Calculated properties

Compound & Symmetry & System & Functional & Remark & Diffusion activation energy at the equilibrium vacancy concentration under Mo-rich conditions [eV] & Diffusion activation energy at the equilibrium vacancy concentration under C-rich conditions [eV] \\
\hline
Mo$_{2}$C & Pbcn & Cr diffusion by exchange with a vacancy, on Mo's site, paired with a vacancy of Mo, axes a < c < b, rich limits set by the pure elements or spontaneous vacancies, ignoring other compounds & r2SCAN meta-GGA & this method missed its lab check; diffusion in real samples may be far faster & 4.98 & 4.73 \\